Computed values

Hf$_{3}$Cu$_{4}$Ge$_{2}$ (P$\bar{6}$2m, no. 189) by r²SCAN => root-mean-square Fermi velocity 3.19 10⁵ m/s, plasma frequency along a 2.44 eV, plasma frequency along b 2.44 eV, plasma frequency along c 2.43 eV